Y6AlSnC2 in Fm-3m was studied in GGA-PBEsol, where its bulk modulus B_0 equals 87 GPa.

Within GGA-PBEsol, orthorhombic Nb5Sn in Cmmm is found to have a bulk modulus B_0 of 175 GPa.

Sr2CdB2O6 in C2/m was studied in HISS, where its bulk modulus B_0 equals 107 GPa.

Ni3ZnSi2 in P6/mmm was studied in GGA-PBEsol, where its bulk modulus B_0 equals 172 GPa.

trigonal TiTa2W3N6 in P3m1 was studied in GGA-PBEsol, where its bulk modulus B_0 equals 366 GPa.

Within PET-OMat-S (machine-learned potential), trigonal BaCaSi4 in P-3m1 is found to have a bulk modulus B_0 of 53 GPa.

Within PET-OMat-S (machine-learned potential), trigonal KAgSnCl6 in P312 is found to have a bulk modulus B_0 of 13 GPa.

Within MACE-MPA-0+D3(BJ) (machine-learned potential), MgCd2Zn2O5 in Imm2 is found to have a bulk modulus B_0 of 114 GPa.